Calculated properties

crystal & symmetry & case & functional & remark & result \\
\hline
Co2NiCu & Cm & - & r2SCAN & doubtful: it includes the strain energy of another functional's geometry & formation energy 0.14 eV/atom \\
Co$_3$Fe$_4$Mn & Cmm2 & - & MEAM (force field) & - & shear modulus (Hill average) 68.48 GPa; Young's modulus (Hill average) 183.6 GPa; Poisson's ratio (Hill average) 0.340; longitudinal speed of sound in a polycrystal 5.872 km/s; transverse speed of sound in a polycrystal 2.890 km/s; elastic Debye temperature 427.8 K \\
boron nitride & - & free-standing 2D crystal & PBEsol & - & ionization energy 5.89 eV \\
CuAu-ordered GaAlAs2 & P-4m2 & -1% biaxial strain in the (001) plane & PBEsol & without LO-TO splitting & highest zone-center phonon frequency 373 cm-1 \\
B$_4$PN$_3$ & P$\bar{4}$3m & - & PBE & - & bulk modulus 278 GPa \\
ordered MgSe$_{0.25}$Te$_{0.75}$ & Cm & +1.5% biaxial strain parallel to (001) & B3LYP & - & computed smallest direct gap 3.172 eV \\
InGa$_2$P$_3$ & P3m1 & - & LDA & - & hole mass (harmonic mean over directions) 0.183 m_e \\
cubic rubidium lead iodide & - & - & PBE & - & hole mass (harmonic mean over directions) 0.121 m_e \\